Simulation summary

transition-state theory on r2SCAN+rVV10 predicts that (2,4-dimethylpentadienyl)(ethylcyclopentadienyl)ruthenium adsorbed on a full inhibitor layer of aniline (bound by aniline → C6H6N* + ½ H2; 1.9 per nm²), less one molecule per cell, on clean (0001) surface of ruthenium (1.57 nm² periodic slab model) (remark: not checked against measurements; with estimated vibrations) has a Arrhenius activation energy of molecular desorption (250 °C) of 1.56 eV, a log10 of the prefactor of molecular desorption in s⁻¹ (250 °C) of 18.0, a log10 of the rate constant of molecular desorption in s⁻¹ (150 °C) of -0.6, a log10 of the rate constant of molecular desorption in s⁻¹ (250 °C) of 2.9 and a log10 of the rate constant of molecular desorption in s⁻¹ (350 °C) of 5.3.
transition-state theory on optB88-vdW//r2SCAN+rVV10 predicts that MoCl5 adsorbed on a full inhibitor layer of hexanethiol (bound by HexSH + OH* → C6H13S* + H2O; 4.5 per nm²), less one molecule per cell, on amorphous Al2O3 with 7.2 OH per nm² (1.11 nm² cell) (remark: not checked against measurements; one patch of a glass that a learned potential made; the slab has a lower form; with estimated vibrations) has a Arrhenius activation energy of molecular desorption (400 °C) of 0.90 eV, a log10 of the rate constant of molecular desorption in s⁻¹ (250 °C) of 7.8, a log10 of the rate constant of molecular desorption in s⁻¹ (400 °C) of 9.8 and a log10 of the rate constant of molecular desorption in s⁻¹ (550 °C) of 11.0.
transition-state theory on r2SCAN+rVV10 predicts that bis(2,4-dimethylpentadienyl)ruthenium adsorbed on a full inhibitor layer of bis(dimethylamino)dimethylsilane (bound by SiMe2(NMe2)2 + H* → SiC4H12N* + C2H7N; 2.1 per nm²), less one molecule per cell, on a-SiO2 with a surface OH coverage of 4.1 per nm² (1.45 nm² periodic slab model) (remark: not checked against measurements; one patch of a glass that a learned potential made; the reference layer relaxed to a lower form; the slab has a lower form; with estimated vibrations) has a Arrhenius activation energy of molecular desorption (250 °C) of 0.67 eV, a log10 of the prefactor of molecular desorption in s⁻¹ (250 °C) of 18.9, a log10 of the rate constant of molecular desorption in s⁻¹ (150 °C) of 11.0 and a log10 of the rate constant of molecular desorption in s⁻¹ (250 °C) of 12.5.
transition-state theory on r2SCAN+rVV10 predicts that MoOCl4 adsorbed on clean (111) surface of copper (0.88 nm² periodic slab model) has a Arrhenius activation energy of molecular desorption (250 °C) of 2.91 eV, a log10 of the prefactor of molecular desorption in s⁻¹ (250 °C) of 17.0, a log10 of the rate constant of molecular desorption in s⁻¹ (150 °C) of -17.7, a log10 of the rate constant of molecular desorption in s⁻¹ (250 °C) of -11.0, a log10 of the rate constant of molecular desorption in s⁻¹ (350 °C) of -6.6 and a log10 of the rate constant of molecular desorption in s⁻¹ (450 °C) of -3.3.
transition-state theory on rev-vdW-DF2//r2SCAN+rVV10 gives acetylacetone (enol) adsorbed on a-HfO2 with a surface OH coverage of 6.7 per nm² (1.19 nm² periodic slab model) (remark: not checked against measurements; one patch of a glass that a learned potential made) a Arrhenius activation energy of molecular desorption (250 °C) of 1.03 eV, a log10 of the rate constant of molecular desorption in s⁻¹ (150 °C) of 5.7, a log10 of the rate constant of molecular desorption in s⁻¹ (250 °C) of 8.0, a log10 of the rate constant of molecular desorption in s⁻¹ (350 °C) of 9.6 and a log10 of the rate constant of molecular desorption in s⁻¹ (450 °C) of 10.7.
transition-state theory on ωB97M-V//r2SCAN+rVV10 gives (cyclopentadienyl)tris(dimethylamido)hafnium adsorbed on a full inhibitor layer of methanesulfonic acid (bound by MeSO3H + NH2* → CH3SO3* + NH3; 3.4 per nm²), less one molecule per cell, on amorphous Si3N4 with 4.3 NH2 and 4.3 NH per nm² (1.16 nm² cell) (remark: not checked against measurements; one patch of a glass that a learned potential made; the slab has a lower form; with estimated vibrations) a Arrhenius activation energy of molecular desorption (250 °C) of 1.00 eV, a log10 of the rate constant of molecular desorption in s⁻¹ (150 °C) of 7.2, a log10 of the rate constant of molecular desorption in s⁻¹ (250 °C) of 9.5 and a log10 of the rate constant of molecular desorption in s⁻¹ (350 °C) of 11.0.
transition-state theory on optB88-vdW//r2SCAN+rVV10 gives MoF6 adsorbed on a full inhibitor layer of bis(dimethylamino)dimethylsilane (bound by SiMe2(NMe2)2 → SiC4H12N* + C2H6N*; 1.3 per nm²), less one molecule per cell, on clean (110) surface of tungsten (1.48 nm² periodic slab model) (remark: not checked against measurements; with estimated vibrations) a Arrhenius activation energy of molecular desorption (400 °C) of 3.20 eV, a log10 of the rate constant of molecular desorption in s⁻¹ (250 °C) of -14.3, a log10 of the rate constant of molecular desorption in s⁻¹ (400 °C) of -7.4 and a log10 of the rate constant of molecular desorption in s⁻¹ (550 °C) of -3.1.